LaAuZnGa2 in I-4m2, #119; MACE-MPA-0 (machine-learned potential) (remark: without LO-TO splitting); ω_max(Γ): 208 1/cm
1T-VSe2, +3% shear strain between [1-100] and [11-20]; r2SCAN+D3(BJ) (remark: without LO-TO splitting); ω_max(Γ): 316 1/cm
BaSrCa2O2Te2 in P3m1, +3.6% biaxial strain in the (0001) plane; r2SCAN+D4 (remark: without LO-TO splitting); ω_max(Γ): 560 1/cm
YSc2InN4 in Pmmm, #47; PET-OMAD-S (machine-learned potential) (remark: without LO-TO splitting); ω_max(Γ): 611 1/cm
WCuSe2 in P6_3mc, #186; PET-OMat-S (machine-learned potential) (remark: without LO-TO splitting); ω_max(Γ): 256 1/cm
Pb2Sn2Se2TeS in Cm, #8, +0.8% uniaxial strain along [010]; PET-OMAD-S (machine-learned potential) (remark: without LO-TO splitting); ω_max(Γ): 165 1/cm
MnCo2Pb3 in Cmmm, #65, on the lattice of MnCo2Sn3; PBEsol (remark: without LO-TO splitting); ω_max(Γ): 271 1/cm
Cs2TeN2 in R-3m; r2SCAN (remark: without LO-TO splitting); ω_max(Γ): 2361 1/cm